Calculated properties

## NaB6C (Amm2), +3% (001) biaxial strain
DD-r2SCANH results
calculated smallest direct gap: 2.456 eV